{"compound": "(101) surface of α-cristobalite SiO2 with 4.9 Q³ silanols per nm²", "system": "reaction Ge-O-H* + TiCl4 → Ge-O-TiCl3* + HCl (next cycle's ligand exchange; following O-H* + GeCl4 → O-GeCl3* + HCl and then O-GeCl3* + H2O → O-GeCl2(OH)* + HCl and then O-GeCl2(OH)* + H2O → O-GeCl(OH)2* + HCl and then O-GeCl(OH)2* + H2O → O-Ge(OH)3* + HCl; the grafted Ge is bonded to one O of the surface), in-plane supercell area of 1.63 nm²", "method": "r2SCAN+rVV10", "remark": "this method missed its lab check on barriers", "energy barrier relative to the adsorbed reactants [eV]": 0.78, "ΔE‡ relative to separated reactants [eV]": -0.04, "back-reaction barrier from the surface-bound products [eV]": 0.73, "overall barrier E_b (biggest climb from any state to a downstream state, up to and including desorption) [eV]": 0.78}